Calculated properties

According to r2SCAN, tin-doped Si3Ge (P-4m2) containing 7.5×10²⁰ cm⁻³ of substitutional Sn_Si (2.08% of that sublattice) (ordered alloy, periodic array of neutral dopants, site beside 2 Si and 2 Ge, at the undoped r2SCAN lattice, a competing form, moved to the site beside 4 Si, site symmetry -42m) (remark: not checked against measurements) has an energy relative to the preferred form with site symmetry mm2 of 0.09 eV, a mean nearest-neighbour distance of tin of 2.534 Å and a deviation of the tin position from the ideal site of 0.00 Å.